Sr₃Mg₂ [P4/mmm, tetragonal] by AM05 (remark: without LO-TO splitting) => top optical phonon 174 cm⁻¹
CoVS₃ [P2₁/m, monoclinic] by PBEsol (remark: without LO-TO splitting) => top optical phonon 446 cm⁻¹
Fe₂Ni₅ [C2/c, monoclinic] by MACE-MPA-0 (machine-learned potential) (remark: without LO-TO splitting) => top optical phonon 271 cm⁻¹
La₂Rh₂Pd [Immm, orthorhombic] by PBEsol (remark: without LO-TO splitting) => top optical phonon 198 cm⁻¹
Rb₂AuCl [R3̄m, rhombohedral] by PBEsol (remark: without LO-TO splitting) => top optical phonon 118 cm⁻¹
BaCuBi [P6̄m2, hexagonal] by PET-MAD-S 1.6 (machine-learned potential) (remark: without LO-TO splitting) => top optical phonon 151 cm⁻¹
Cs₂Po₅ [C2/m, monoclinic] by PET-MAD-S 1.6 (machine-learned potential) (remark: without LO-TO splitting) => top optical phonon 98 cm⁻¹
TiIrZn₂ [F4̄3m, cubic] by PET-MAD-S 1.6 (machine-learned potential) (remark: without LO-TO splitting) => top optical phonon 249 cm⁻¹